Mo5VN3 in P3m1, no. 156 | PET-OMAD-S (machine-learned potential) | formation energy: -0.55 eV/atom
WZ AlAs, +2% strain along the [0001] axis, no transverse cell relaxation | PBEsol+D3 | electron effective mass: 0.29 m_e [measured: unstrained AlAs (zincblende, F-43m): electron mass = 0.35 m_e (X minimum)]
ZnIrCrTi in F-43m, no. 216, moments aligned ↑↑↓↓ | PBEsol | magnetic moment: 0.00 μB/atom
Zr6N6TeS2 in P-31m, no. 162 | HSE06 | calculated band gap: 1.09 eV
Ga4Ag2YCa in Amm2, no. 38 | LDA+SOC | density of states within about 0.2 eV of the Fermi level: 0.341 states/eV per atom
ZrCl2 in Fmm2 | HSE06+D3 | density: 4.111 g/cm³ | mean distance to the nearest neighbour: 2.584 Å | lattice constant a: 3.375 Å | lattice constant b: 13.30 Å | lattice constant c: 5.834 Å | mean distance from the Zr site to its 6 nearest neighbours: 2.585 Å
AgIn3As2S2 in P-4m2 | vdW-DF-C09 | formation energy: -0.33 eV/atom
Sc6O6SeS2 in P-31m, no. 162 | PBEsol | formation energy: -3.10 eV/atom
In3PtPd2Ta3 in P-62m, no. 189 | r²SCAN+rVV10 | formation energy: -0.16 eV/atom
GaZnAg2Y4 in R-3m, no. 166, sheared by +1.12% between the [1-100] and [11-20] axes | SevenNet-0 (machine-learned potential) | energy relative to the unstrained cell: 0.146 meV/atom | shear stress: 0.175 GPa
W3ZrSi2 in Fmm2, no. 42 | PBEsol+SOC | density of states within about 0.2 eV of the Fermi level: 0.775 states/eV per atom
AgY2 in P-62m, no. 189, external pressure of 2 GPa | SCAN+rVV10 | calculated band gap: 0.00 eV
MnBeSe2 in I-42d, no. 122 | TASK | magnetic moment: 0.00 μB/atom
Pb5H10N2Te2 in C2/c, no. 15, external pressure of 6 GPa | rVV10 | hole mass (harmonic mean over directions): 0.276 m_e
ordered Sc4Sn0.5Ge1.5N in Amm2, no. 38 | r²SCAN | lattice constant a: 6.046 Å | lattice constant b: 6.044 Å | lattice constant c: 14.42 Å | density: 4.565 g/cm³ | mean distance to the nearest neighbour: 2.391 Å
TiBrI2 in Ama2, no. 40 | rVV10 (remark: doubtful) | volume: 33.1 Å³/atom